First-principles data

When Sc6RuGa2 (space group P-62m) is calculated with DFT (r2SCAN), the scandium 3d density of states at the Fermi energy per eV per scandium atom is 0.75, the ruthenium 4d density of states at the Fermi energy per eV per ruthenium atom is 0.22, the gallium 4s density of states at the Fermi energy per eV per gallium atom is 0.014 and the gallium 4p density of states at the Fermi energy per eV per gallium atom is 0.35. When Ba₂Ni (space group P4₂/mnm) is calculated with DFT (r2SCAN), the barium 5d density of states at the Fermi energy per eV per barium atom is 0.36 and the nickel 3d density of states at the Fermi energy per eV per nickel atom is 0.10. When SrCuZn₁₁ (space group C2/m) is calculated with DFT (r2SCAN), the strontium 4d density of states at the Fermi energy per eV per strontium atom is 0.87, the copper 3d density of states at the Fermi energy per eV per copper atom is 0.087 and the zinc 3d density of states at the Fermi energy per eV per zinc atom is 0.008. We ran DFT (r2SCAN) on Ta₄CuGe (space group I422) and found that its tantalum 5d density of states at the Fermi energy per eV per tantalum atom is 0.63, its copper 3d density of states at the Fermi energy per eV per copper atom is 0.17, its germanium 4s density of states at the Fermi energy per eV per germanium atom is 0.007 and its germanium 4p density of states at the Fermi energy per eV per germanium atom is 0.066.